Calculated properties

compound	system	functional	remark	result
a-SiO2 terminated by OH at an areal density of 4.1 nm⁻²	band of the torsion of OH bonded to Si (mixed with the C-C stretch of CH3 bonded to C; the higher in wavenumber of 2 such; one mode per cell) at the reacting site after the step O-H* + Hf(NEtMe)4 → O-Hf(NEtMe)3* + HNEtMe, 1.5 nm² per periodic cell	r2SCAN+rVV10	not checked against measurements; one small patch, and a learned potential made the glass; the product may have lower forms	infrared intensity (per cell, field normal to the surface) 0.1 km/mol
amorphous InGaZnO4 (cooled at 3 K/ps)	O atom (bonded to 3 In and 1 Ga at 1.92 to 2.42 Å), defect-free, quenched sample 7	LAK on r2SCAN geometries	such values missed their lab check; a learned potential made the glass	quadrupole coupling C_Q of ¹⁷O -2.75 MHz
bare Ru(0001)	methoxo(methyl)bis(methylcyclopentadienyl)hafnium adsorbed on a full inhibitor layer of 3-hexyne (bound by hexyne → C6H9* + ½ H2; 3.2 per nm²), 1.57 nm² cell	rev-vdW-DF2//r2SCAN+rVV10	not checked against measurements	molecular adsorption energy (negative if bound) -0.64 eV
cleavage of hydrogen from surface-bound CH3CH2CH, with CH3CH2C and H both staying adsorbed, on C54-TiSi2(111) terminated by silicon	-	harmonic transition-state theory on RPBE//rev-vdW-DF2	-	log10 of the forward rate constant in s⁻¹ (200 °C) 7.3; log10 of the forward rate constant in s⁻¹ (300 °C) 8.3; log10 of the forward rate constant in s⁻¹ (400 °C) 9.0; log10 of the backward rate constant in s⁻¹ (300 °C, per site at unit coverages) 10.0